Simulation summary

Calculations on an H atom (neighbours Zn at 1.69 Å (which has 3 O), In at 1.92 Å (5 O); nearest O at 2.84 and 2.90 Å) at an O vacancy holding one H (charge +1; as H on metal; the missing O was bonded to 1 In, 1 Ga and 2 Zn; nearest metals Zn at 1.6 Å, In at 2.2 Å, Zn at 2.6 Å, Ga at 3.1 Å and In at 3.4 Å) in amorphous phase of InGaZnO4 (270 K/ps quench) with HSE06 on r2SCAN geometries (remark: such values missed their lab check, which had only other elements; a learned potential made the glass; includes a lasting rearrangement of the glass) yield a ²H quadrupole coupling constant C_Q of 0.060 MHz and a ηQ of 0.24.